Within DFT-HSE06, a vacancy on the Si sublattice paired with a Li interstitial defect in alpha-quartz SiO2 (space group #154) (remark: the atom fills the vacancy; v_Si–Li_i(-3) may not be converged; v_Si(-4) may not be converged) is found to have a complex binding energy (energy released on pairing) for (V_Si–Li_i) (q = -3) from V_Si (q = -4) + Li_i (q = +1) of 5.79 eV.

CoSeI (space group #59) was studied in r2SCAN+rVV10, where its exfoliation energy equals 18.4 meV/Å^2, its E_exf per atom equals 52 meV/atom, its single-layer electronic density of states at the Fermi energy equals 0.23 per eV per atom, its valence–conduction band overlap in the monolayer equals 0.36 eV and its monolayer WF equals 5.41 eV.

A random alloy of Cu2ZnSn0.25Ge0.75S4 (space group I-4) was studied in DFT-r2SCAN, where its cell volume per atom equals 19 Å³ per atom.

Cl substituting for O in CuNbO3 (space group #12) (site 4i at 0.32 0 0.98) was studied in DFT-HSE06 (remark: further charges may be stable), where its charge-state transition level (+/0) referenced to the VBM equals 1.54 eV and its charge-state transition level (+/0) under the CBM equals 0.67 eV.

F substituting for S in skutterudite Co2Ge3S3 (space group #148) (site 18f at 0.02 0.84 0.83) was studied in r2SCAN with HSE06 band edges (remark: further charges may be stable), where its number of unpaired electrons in the +1 charge state equals 0.00 and its number of unpaired electrons in the 0 charge state equals 1.

Within DFT-r2SCAN, Cl substituting for C paired with a vacancy on the C sublattice in 4H-SiC (space group #186) (remark: Cl_C–v_C(+4) may not be converged) is found to have a complex binding energy (energy released on pairing) for (Cl_C–V_C) (q = +4) from Cl_C (q = +3) + V_C (q = +1) of -0.28 eV.

Within r2SCAN+rVV10 with HSE06 band edges, F on S's site in KLaS2 (space group R-3m) (in the growth that favours it most) is found to have a defect formation energy E^f for a mid-gap Fermi level of -0.41 eV.

the Sc7P3(10-11) surface (space group #186) (top layer 2 Sc, then ScP) was studied in DFT-r2SCAN, where its electron work function equals 3.3 eV.

Interstitial H in BaZnO2 (space group P3121) was studied in DFT-HSE06, where its charge-state transition level (+/-) referenced to the VBM equals 2.86 eV and its charge-state transition level (+/-) under the CBM equals 1.08 eV.

Sr substituting for Ag in AgBi4F13 (space group #82) was studied in r2SCAN with HSE06 band edges (remark: further charges may be stable), where its charge-state transition level (+/0) referenced to the VBM equals 4.25 eV and its charge-state transition level (+/0) under the CBM equals 1.41 eV.

Within DFT-r2SCAN, a self-trapped hole (STH) in SrCa(CO3)2 (space group #26) is found to have a polaron stabilization energy of 0.97 eV, a trap level above the valence band edge of 2.29 eV, a strain energy of the distorted lattice of 1.32 eV and a migration barrier of 0.34 eV.

Within DD-RSH-CAM, a vacancy on the Br sublattice in Y3O4Br (space group #63) (remark: further charges may be stable) is found to have a charge-state transition level (+/0) referenced to the VBM of 5.22 eV, a charge-state transition level (+/0) under the CBM of 1.97 eV, a charge-state transition level (0/-) referenced to the VBM of 5.99 eV and a charge-state transition level (0/-) under the CBM of 1.20 eV.